DFT results

formula	symmetry	system	functional	remark	result	experiment
monoclinic CoNi3SiGe3	#6	-	MACE-MPA-0 (machine-learned potential)	-	V/N 13.1 Å3/atom	-
tetragonal ordered W0.5Mo0.5O3	#85	under uniaxial strain of -1.5% in the [100] direction	PET-OMat-S (machine-learned potential)	-	elastic strain energy 1.393 meV per atom; uniaxial stress (tension positive) -2.118 GPa	-
cubic Sc3BSn	#221	uniaxial strain ∥ [111]: +2%, transverse dimensions constant	DFT-LDA	without LO-TO splitting	maximum zone-center phonon frequency (no LO-TO splitting) 473 cm-1	-
monoclinic silicon dioxide	#9	under uniaxial strain of -3% in the [100] direction	HSE06@PBE	-	theoretical band gap 7.40 eV	unstrained SiO2 (amorphous, fused silica): band gap = 9.0 eV (298 K)